Computed values

## monoclinic N2OZr2 (#12)
SevenNet-l3i5 (machine-learned potential) results
average volume per atom: 12.5 Å3/atom

## trigonal SeTe5Zn6 (#156), +1% uniaxial strain along [1-100]
vdW-DF-cx results
average volume per atom: 27.5 Å3/atom

## NbSiC2 (P3m1)
PET-OMat-S (machine-learned potential) results
average volume per atom: 12.4 Å3/atom

## cubic BaBiNaO6Zr (#216), -1.2% biaxial strain in the (001) plane
PET-MAD-S 1.6+D3(BJ) (machine-learned potential) results
average volume per atom: 14.1 Å3/atom